Computed values

Task: estimate the r2SCAN+rVV10 result for a 2D sheet of SnLiBr3 [No. 36] (1L).
Answer: hole mass (harmonic mean over directions) 1.158 m_e

Q: What does LDA give for Na2CdSiSe4 [I-42m]?
A: The hole mass (harmonic mean over directions) is 0.890 m_e.